Relaxed structures from a DFT study of the reaction Si3H8* → SiH3SiH2SiH2* + H* on Si-terminated Mo3Si(110) precovered with 3.0 CO per nm²

They can include metastable forms and reference structures, such as a clean host or a free molecule. Learned potentials proposed many of the starting structures, and made any amorphous part.

A slab (C4Mo48O4Si24), relaxed in rev-vdW-DF2 with the first 32 atoms held:
80
Lattice="11.9807 0 0 -3.9936 11.2955 0 0 0 25" pbc="T T F"
Si 5.99 0 6
Si 9.984 1.412 6
Si 1.997 2.824 6
Si 5.99 4.236 6
Si -1.997 5.648 6
Si 1.997 7.06 6
Si 5.99 8.472 6
Si -1.997 9.884 6
Mo 0.499 0.706 6.865
Mo 3.494 0.706 6.865
Mo -0.499 3.53 6.865
Mo 8.486 3.53 6.865
Mo 4.493 6.354 6.865
Mo 7.488 6.354 6.865
Mo 0.499 9.178 6.865
Mo 3.494 9.178 6.865
Mo 7.987 0.706 7.729
Mo 5.99 2.118 7.729
Mo 3.994 3.53 7.729
Mo 1.997 4.942 7.729
Mo 0 6.354 7.729
Mo -1.997 7.766 7.729
Mo 7.987 9.178 7.729
Mo 5.99 10.589 7.729
Mo 1.498 2.118 8.594
Mo 10.483 2.118 8.594
Mo 6.489 4.942 8.594
Mo 9.485 4.942 8.594
Mo 2.496 7.766 8.594
Mo 5.491 7.766 8.594
Mo -1.498 10.589 8.594
Mo 1.498 10.589 8.594
Si 0.003 0.003 9.43
Si 3.982 1.411 9.43
Si 7.992 2.831 9.435
Si -0.008 4.238 9.437
Si 3.995 5.652 9.43
Si 7.992 7.053 9.437
Si 0.004 8.477 9.438
Si 3.996 9.873 9.43
Mo 9.453 0.603 10.318
Mo 6.554 0.798 10.311
Mo 5.404 3.465 10.318
Mo 2.518 3.633 10.311
Mo 1.472 6.26 10.314
Mo -1.444 6.43 10.324
Mo -2.576 9.122 10.314
Mo 6.579 9.233 10.311
Mo 2.007 9.188 11.146
Mo 0.006 10.603 11.146
Mo 1.997 0.719 11.155
Mo -0.003 2.121 11.15
Mo 9.974 3.513 11.157
Mo 7.974 4.926 11.157
Mo 5.994 6.351 11.15
Mo 4.006 7.77 11.156
Mo -0.415 7.885 12.037
Mo 4.427 2.03 12.069
Mo 7.52 2.163 12.131
Mo 4.432 10.498 12.07
Mo 3.594 5.08 12.245
Mo 7.586 10.73 12.244
Mo 0.399 4.827 12.266
Mo 8.411 7.633 12.265
Si 6.036 0.065 12.683
Si 9.921 1.357 12.686
Si 2.059 2.904 12.67
Si 5.959 4.159 12.686
Si -1.969 5.687 12.673
Si 1.929 7.002 12.67
Si 6.045 8.557 12.67
Si -2.029 9.801 12.669
C 0.394 4.909 14.29
C 3.647 5.028 14.27
C 8.484 7.656 14.29
C 7.526 10.767 14.27
O 0.389 4.93 15.445
O 3.68 5.024 15.425
O 8.501 7.658 15.445
O 7.516 10.8 15.425
